Computed values

At the DFT-r2SCAN level, brezinaite (Cr3S4) in C2/m shows an elastic constant (C46) of 0.8 GPa.
At the DFT-r2SCAN level, Ag1 Ir2 Sc3 in P4/mmm shows an elastic constant (C11) of 232 GPa, an elastic constant (C12) of 83.4 GPa, an elastic constant (C13) of 96.9 GPa, an elastic constant (C33) of 163 GPa, an elastic constant (C44) of 65.7 GPa and an elastic constant (C66) of 53.0 GPa.